DFT results

At the PBEsol level, Al₅N₂P₃ [R3m] (-2.4% [112̄0] uniaxial strain, lateral dimensions fixed) shows a lowest optical phonon at the zone centre (negative if imaginary) of 65.20 cm⁻¹. According to SevenNet-0 (machine-learned potential), YAcNa₂Se₄ [P2/m] has a lowest optical phonon at the zone centre (negative if imaginary) of 49.76 cm⁻¹. At the MACE-MPA-0 (machine-learned potential) level, Sr₂KSbO [P4/mmm] shows a lowest optical phonon at the zone centre (negative if imaginary) of 48.32 cm⁻¹. At the LDA level, CuTi₃ [Pm3̄n] shows a lowest optical phonon at the zone centre (negative if imaginary) of 136.9 cm⁻¹. At the PET-OMat-S (machine-learned potential) level, ordered Sn₀.₅Si₀.₅Se₂ [I4̄] shows a lowest optical phonon at the zone centre (negative if imaginary) of 48.29 cm⁻¹, a mean lattice thermal conductivity at 300 K of 1.863 W/(m K), a lattice thermal conductivity across the c axis at 300 K of 1.818 W/(m K), a lattice thermal conductivity along the c axis at 300 K of 1.952 W/(m K) and a mean lattice thermal conductivity at 300 K with a single isotope of each element of 1.893 W/(m K). At the r2SCAN+D3(BJ) level, Sc₂CF₂ [P3̄m1] shows a lowest optical phonon at the zone centre (negative if imaginary) of 191.8 cm⁻¹. According to rev-vdW-DF2, As₃BN₄ [P4̄3m] (using the In₃BN₄ cell parameters) has a lowest optical phonon at the zone centre (negative if imaginary) of -186.3 cm⁻¹. At the HSE06 level, NaScTe₂ [P4̄2₁m] shows a lowest optical phonon at the zone centre (negative if imaginary) of -58.31 cm⁻¹. According to PBEsol, ordered Rb₀.₅Na₀.₂₅K₀.₂₅H [Cmmm] has a lowest optical phonon at the zone centre (negative if imaginary) of -80.01 cm⁻¹, a mean electronic relative permittivity of 3.037 and a long-wavelength refractive index (mean over directions) of 1.743. According to PBEsol, Sc₄La [I4/mmm] has a lowest optical phonon at the zone centre (negative if imaginary) of 59.28 cm⁻¹. According to PBEsol, NbInO₃ [R3m] has a lowest optical phonon at the zone centre (negative if imaginary) of 90.12 cm⁻¹. At the SevenNet-0 (machine-learned potential) level, MgSrO₂ [P3₁21] shows a lowest optical phonon at the zone centre (negative if imaginary) of 55.36 cm⁻¹. According to PET-OMat-S (machine-learned potential), Mn2GaB6 [R-3m] (on the lattice of Al2GaB6) has a lowest optical phonon at the zone centre (negative if imaginary) of 75.33 cm⁻¹. According to r2SCAN, stannite Cu2CdSnSe4 [I-42m] (+1.5% uniaxial strain along [001]) has a lowest optical phonon at the zone centre (negative if imaginary) of 48.74 cm⁻¹. According to r2SCAN, HgYCsF₆ [P312] (ε_[0001] = +2%, uniaxial) has a lowest optical phonon at the zone centre (negative if imaginary) of 50.56 cm⁻¹, a mean electronic relative permittivity of 2.071, a long-wavelength refractive index (mean over directions) of 1.439 and a birefringence (extraordinary less ordinary index) of -0.069. According to LDA, germanium ditelluride (GeTe₂) [P2₁/c] (at p = 6 GPa) has a lowest optical phonon at the zone centre (negative if imaginary) of 12.18 cm⁻¹. According to PBEsol, chalcopyrite AGS [I4̄2d] (+1.5% isotropic strain within the (110) plane) has a lowest optical phonon at the zone centre (negative if imaginary) of 36.82 cm⁻¹. At the PBEsol level, CdCuSi [F-43m] shows a lowest optical phonon at the zone centre (negative if imaginary) of 108.8 cm⁻¹, an electron-phonon coupling constant λ of 0.423 and an electrons' mean free path at 300 K of 10.78 nm. At the r2SCAN level, PbBa₄O₅ [I4] shows a lowest optical phonon at the zone centre (negative if imaginary) of -65.64 cm⁻¹, a mean electronic relative permittivity of 4.511, a long-wavelength refractive index (mean over directions) of 2.124 and a birefringence (extraordinary less ordinary index) of -0.059. At the PET-MAD-S 1.6 (machine-learned potential) level, La2PtAl3 [R-3m] (at 2 GPa) shows a lowest optical phonon at the zone centre (negative if imaginary) of 82.61 cm⁻¹. At the r2SCAN level, nickel monosilicide (NiSi) [Pmmn] (under +1.12% shear between [001] and [010]) shows a lowest optical phonon at the zone centre (negative if imaginary) of 186.8 cm⁻¹. At the optB88-vdW level, SnSeTe [P3̄m1] shows a lowest optical phonon at the zone centre (negative if imaginary) of 34.10 cm⁻¹. At the PET-OMat-S+D3(BJ) (machine-learned potential) level, KSnSb [R3m] shows a lowest optical phonon at the zone centre (negative if imaginary) of 86.77 cm⁻¹. According to HSE06, Na3InI2Cl4 [P-1] (+3% biaxial strain in the (001) plane) has a lowest optical phonon at the zone centre (negative if imaginary) of -38.19 cm⁻¹.